4H-CSi (P6_3mc, hexagonal), Si-site S (S_Si), 4H polytype, charge -2, on the Si site with 4 C at 1.88 to 1.89 Å / r2SCAN meta-GGA (remark: such values missed their lab check) / C 1s binding energy shift from the defect-free crystal in the initial-state approximation, for one atom 1.9 Å from the defect centre (lower value of 2 site types at this distance) -0.16 eV / C 1s BE shift vs. defect-free bulk in the initial-state approximation (single atom 1.9 Å from the defect centre, higher-valued of 2 environments at this distance) -0.08 eV / initial-state ΔBE(C 1s) vs. defect-free crystal (single atom at r = 2.3 Å from defect center) -1.97 eV / initial-state ΔBE(Si 2p) vs. defect-free crystal (single atom at r = 2.6 Å from defect center) -0.65 eV / Si 2p binding energy shift from the defect-free crystal in the initial-state approximation, for one atom 2.7 Å from the defect centre (lower value of 2 site types at this distance) -1.01 eV / Si 2p BE shift vs. defect-free bulk in the initial-state approximation (single atom 2.7 Å from the defect centre, higher-valued of 2 environments at this distance) -0.67 eV
C (Fd-3m), O on C's site next to Sn on C's site, charge 0 / r2SCAN meta-GGA (remark: such values missed their lab check) / initial-state C 1s BE shift vs. the perfect crystal (avg. of 2 atoms, 1.9 Å from defect center) 1.94 eV / initial-state ΔBE(C 1s) vs. defect-free crystal (single atom at r = 2.0 Å from defect center) -2.05 eV / initial-state ΔBE(C 1s) vs. defect-free crystal (single atom at r = 2.2 Å from defect center) -1.42 eV / mean C 1s BE shift vs. defect-free bulk in the initial-state approximation (2 atoms 2.5 Å from the defect centre, lower-valued of 2 groups at this distance) 0.15 eV / initial-state ΔE_B(C 1s) w.r.t. perfect crystal (avg. of 2 atoms at r = 2.5 Å from defect center, higher-valued of 2 site types at this r) 0.65 eV / initial-state C 1s BE shift vs. the perfect crystal (avg. of 2 atoms, 2.6 Å from defect center) -1.46 eV